Simulation summary

GW (G0W0 from PBE) gives elemental silicon (C2/m) a calculated electronic band gap of 0.70 eV. In experiments on Si (α), the band gap is 1.1 eV.

PBEsol0 gives tetragonal PbTiO3 (P4mm) a calculated electronic band gap of 3.74 eV.